First-principles data

Si₂Ge≡Ge• centre near the SiO2/relaxed Si0.75Ge0.25(001) interface, 1.4 Å into the Si0.75Ge0.25 from interface 1, total charge 0, reaction: Ge• + H2O → Ge-OH + H | HISS (remark: one path at one site in one model; the bonds that change differ from those named; the released atom ends up bonded, not free; the products have a lower arrangement; not checked against measurements) | energy of the final state relative to the neutral dangling bond alone and H2O in the gas 1.03 eV
unsaturated bond on a Si atom bonded to three other Si atoms, close to the interface of SiO2 on Si(001), model 3, 0.8 Å into the Si from interface 2, total charge 0, reaction: Si• + H2O → Si-OH + H | HSE06 (remark: one path at one site in one model; the bonds that change differ from those named; the released atom ends up bonded, not free; the products have a lower arrangement; not checked against measurements) | energy of the final state relative to the neutral dangling bond alone and H2O in the gas 0.14 eV